MoCo₃Al₂ (P4/mmm) was studied in GGA-PBEsol, where its lowest optical phonon at the zone centre (negative if imaginary) equals 143.4 cm⁻¹.
Ta₈Nb₂C₇S (Cm) (close pair) was studied in optB88-vdW (remark: doubtful: it includes the strain energy of another functional's geometry), where its interaction energy of the pair (negative for attraction) equals -0.551 eV.
InSn₅GaBi (P4/mmm) was studied in MACE-MPA-0 (machine-learned potential) (remark: doubtful: it relaxed to a cell whose proportions differ from the given one's by over 8%), where its volume equals 27.1 Å³/atom.
Within r²SCAN, LaCu₃Ga₄ (P4/mmm) is found to have a lattice constant a of 4.147 Å and a lattice constant c of 8.034 Å.
KV₂Br₃Cl₃ (Cm) was studied in SevenNet-0 (machine-learned potential), where its volume equals 30.0 Å³/atom.
Within HSE06+D3(BJ), Sb substituting for Pt in ZrSnPtSe6 (P3m1) (1 in 4) is found to have a calculated widest gap near the Fermi level of 0.578 eV and a calculated gap between filled and empty levels of 0.000 eV.
HfZrSbAs (P-3m1) was studied in rev-vdW-DF2 (remark: doubtful: it includes the strain energy of another functional's geometry), where its formation energy equals -0.90 eV/atom.
Sc2Nb2Fe2Si3Ge (Cm) was studied in GGA-PBEsol, where its formation energy equals -0.67 eV/atom.